{"formula": "C₂H₂(ads) → CHC(ads) + H(ads) on Al-terminated Al₃Ti(110)", "xc": "RPBE//rev-vdW-DF2", "remark": "not checked against measurements", "energy of reaction with all species adsorbed separately [eV]": 0.65}
{"formula": "the reaction NH3* → NH2* + H* on Ru(0001) precovered with 2.5 acac per nm²", "case": "1.59 nm² cell, acac: acetylacetonate", "xc": "rev-vdW-DF2", "remark": "not checked against measurements", "energy of reaction with all species adsorbed separately [eV]": 0.22}
{"formula": "β-Si₃N₄(0001) with 6.0 × 10¹⁴ cm⁻² OH and 6.0 × 10¹⁴ cm⁻² NH", "case": "reaction OH* + EtOH → OEt* + H2O (EtOH = ethanol), 1.50 nm² cell", "xc": "ωB97M-V//r2SCAN+rVV10", "remark": "not checked against measurements; the slab has a lower form", "energy of the adsorbed products relative to the separated reactants [eV]": -0.66, "reaction energy from the separated reactants to the separated products [eV]": -0.15, "desorption energy of the gaseous by-product [eV]": 0.52}
{"formula": "B-B bond scission in adsorbed B2 to give 2 B* on Mo(110)", "xc": "r2SCAN+rVV10//rev-vdW-DF2", "remark": "not checked against measurements", "energy of reaction with all species adsorbed separately [eV]": 0.21}
{"formula": "a-HfO₂ with a surface OH coverage of 6.7 per nm²", "case": "reaction O-H* + Hf(NMe2)4 → O-Hf(NMe2)3* + HNMe2 (Hf(NMe2)4 = tetrakis(dimethylamido)hafnium) at a full inhibitor layer of methanesulfonic acid (bound by MeSO3H + OH* → CH3SO3* + H2O; 4.2 per nm²), less one molecule per cell,, 1.19 nm² cell", "xc": "r2SCAN+rVV10", "remark": "not checked against measurements; one patch of a glass that a learned potential made; the reference layer relaxed to a lower form", "energy of the adsorbed products relative to the separated reactants [eV]": -0.69}
{"formula": "clean tungsten (110) surface", "case": "reaction Mo(CO)6 → Mo(CO)5* + CO* at a full inhibitor layer of hexafluoroacetylacetone (enol) (bound by Hhfac → C5HO2F6* + ½ H2; 2.0 per nm²), 1.48 nm² cell", "xc": "optB88-vdW//r2SCAN+rVV10", "remark": "not checked against measurements; the inhibitors move aside, over an unknown barrier", "energy of the adsorbed products relative to the separated reactants [eV]": -0.59}
{"formula": "the reaction CHC* → C2* + H* on Co/Si-terminated CoSi(100) precovered with 13.7 Si per nm²", "case": "1.17 nm² cell", "xc": "r2SCAN+rVV10//rev-vdW-DF2", "remark": "not checked against measurements; the surface itself rearranges; the layer rearranges into a higher form than its reference, and a lower one may exist; the slab's lower magnetic state isn't used", "energy of reaction with all species adsorbed separately [eV]": 0.77}
{"formula": "CH₃C(CH₂)NH₂(ads) → CH₃C(CH)NH₂(ads) + H(ads) on Si-terminated CoSi₂(111)", "xc": "optB88-vdW//rev-vdW-DF2", "remark": "not checked against measurements", "energy of reaction with all species adsorbed separately [eV]": -0.02}
{"formula": "the reaction Rh(CO)4* → Rh(CO)3* + CO* on Rh(111) precovered with 4.0 CO per nm²", "case": "1.01 nm² cell", "xc": "r2SCAN+rVV10//rev-vdW-DF2", "remark": "this method puts whole depositions too far uphill; a ligand is bound by another atom than usual; the slab's lower magnetic state isn't used", "energy of reaction with all species adsorbed separately [eV]": -0.56}
{"formula": "CH₂CH(ads) → C₂H₂(ads) + H(ads) on Si-terminated NbSi₂(10-12)", "xc": "optB88-vdW//rev-vdW-DF2", "remark": "not checked against measurements", "energy of reaction with all species adsorbed separately [eV]": -0.12}
{"formula": "CH₂N* → CH₂* + N* on the Si-terminated tetragonal MoSi₂(112) surface", "xc": "rev-vdW-DF2", "remark": "not checked against measurements; the surface itself rearranges", "energy of reaction with all species adsorbed separately [eV]": -0.51}
{"formula": "a-Ta₂O₅ with a surface OH coverage of 4.7 per nm²", "case": "reaction O-H* + HfCl4 → O-HfCl3* + HCl at a full inhibitor layer of (dimethylamino)trimethylsilane (bound by SiMe3(NMe2) + H* → SiC3H9* + C2H7N; 3.9 per nm²), 1.27 nm² cell", "xc": "ωB97M-V//r2SCAN+rVV10", "remark": "not checked against measurements; one patch of a glass that a learned potential made; the slab has a lower form", "reaction energy from the separated reactants to the separated products [eV]": 1.00}
{"formula": "bare C54 TiSi₂(001) surface", "case": "reaction Ru(tmm)(CO)3 → Ru(tmm)(CO)2* + CO* (Ru(tmm)(CO)3 = tricarbonyl(trimethylenemethane)ruthenium) at a full inhibitor layer of acetylacetone (enol) (bound by Hacac → C5H7O2* + H*; 2.6 per nm²), less one molecule per cell,, 1.57 nm² cell", "xc": "rev-vdW-DF2//r2SCAN+rVV10", "remark": "not checked against measurements; other bonds change too; the inhibitors move aside, over an unknown barrier; the slab has a lower form", "energy of the adsorbed products relative to the separated reactants [eV]": -2.04}
{"formula": "the reaction SiHI* → SiH* + I* on Si-terminated tetragonal WSi2(112)", "xc": "rev-vdW-DF2", "remark": "not checked against measurements", "energy of reaction with all species adsorbed separately [eV]": -0.31}
{"formula": "reaction tmeda* → CH3N(CH2)CH2CH2N(CH3)CH3* + H* on Ni/Si-terminated NiSi(111)", "case": "tmeda: tetramethylethylenediamine", "xc": "RPBE//rev-vdW-DF2", "remark": "not checked against measurements", "energy of reaction with all species adsorbed separately [eV]": -0.24}
{"formula": "a-SiO₂ with a surface OH coverage of 4.1 per nm²", "case": "reaction O-H* + HfCp(NMe2)3 → O-Hf(C5H5)(NMe2)2* + HNMe2 (HfCp(NMe2)3 = (cyclopentadienyl)tris(dimethylamido)hafnium) at a full inhibitor layer of trimethoxy(propyl)silane (bound by Si(nPr)(OMe)3 + H* → SiC5H13O2* + CH4O; 2.8 per nm²), 1.45 nm² cell", "xc": "r2SCAN+rVV10", "remark": "not checked against measurements; a spectator ligand has slipped on or left its metal; one patch of a glass that a learned potential made; the slab has a lower form", "energy of the adsorbed products relative to the separated reactants [eV]": 2.18}
{"formula": "the reaction CH3CH2OH* → CH3CH2O* + H* on Ni(111)", "xc": "r2SCAN+rVV10//rev-vdW-DF2", "remark": "not checked against measurements", "energy of reaction with all species adsorbed separately [eV]": -0.87}
{"formula": "loss of one H atom from adsorbed NHN to the Hf/N-terminated HfN(100) surface, leaving N₂* and H*", "xc": "optB88-vdW//rev-vdW-DF2", "remark": "not checked against measurements; the program warned about an electronic state", "energy of reaction with all species adsorbed separately [eV]": -0.29}
{"formula": "loss of one H atom from adsorbed AlH(CH₃)Cl to the Al/Ir-terminated IrAl(110) surface, leaving Al(CH₃)Cl* and H*", "xc": "RPBE//rev-vdW-DF2", "remark": "this method puts whole depositions too far uphill; a bond is so stretched that an adsorbate may be little more than its pieces", "energy of reaction with all species adsorbed separately [eV]": 0.05}
{"formula": "decomposition of adsorbed CHCCHC to adsorbed CCHC and adsorbed CH on the Ir(111) surface", "xc": "RPBE//rev-vdW-DF2", "remark": "not checked against measurements", "energy of reaction with all species adsorbed separately [eV]": -0.05}
{"formula": "hydrogenation of iPr-amd by NH₃ to HiPr-amd and NH₂ on cobalt (0001) (all species adsorbed)", "case": "HiPr-amd: N,N'-diisopropylacetamidine, iPr-amd: N,N'-diisopropylacetamidinate", "xc": "optB88-vdW//rev-vdW-DF2", "remark": "not checked against measurements", "energy of reaction with all species adsorbed separately [eV]": 0.34}
{"formula": "a-Al₂O₃ with a surface OH coverage of 7.2 per nm²", "case": "reaction O-H* + Mo(NtBu)2(NMe2)2 → O-Mo(NtBu)2(NMe2)* + HNMe2 (Mo(NtBu)2(NMe2)2 = bis(tert-butylimido)bis(dimethylamido)molybdenum) at a full inhibitor layer of ethanol (bound by EtOH + OH* → C2H5O* + H2O; 5.4 per nm²), 1.11 nm² cell", "xc": "rev-vdW-DF2//r2SCAN+rVV10", "remark": "not checked against measurements; a surface atom is drawn up, over an unknown barrier; one patch of a glass that a learned potential made; the slab has a lower form", "energy of the adsorbed products relative to the separated reactants [eV]": 1.29}
{"formula": "Si(100)-(2×1), with one H on each dimer atom", "case": "reaction Si-H* + Hf(NEtMe)4 → Si-NEtMe* + HfH(NEtMe)3 (Hf(NEtMe)4 = tetrakis(ethylmethylamido)hafnium), 1.18 nm² cell", "xc": "optB88-vdW//r2SCAN+rVV10", "remark": "not checked against measurements", "energy of the adsorbed products relative to the separated reactants [eV]": -0.72, "reaction energy from the separated reactants to the separated products [eV]": 0.35, "desorption energy of the gaseous by-product [eV]": 1.06}
{"formula": "bare Cu(111)", "case": "reaction Mo(NMe2)4 → Mo(NMe2)3* + NMe2* (Mo(NMe2)4 = tetrakis(dimethylamido)molybdenum), 0.88 nm² cell", "xc": "RPBE//r2SCAN+rVV10", "remark": "not checked against measurements", "reaction energy to the adsorbed products relative to the separated reactants (annealed surface) [eV]": 1.75}